Calculated properties

According to r2SCAN+D3(BJ), a sheet of NiPSe3 [R-3] (1 layer) (remark: not the ground state) has a VBM depth below vacuum of 5.2 eV.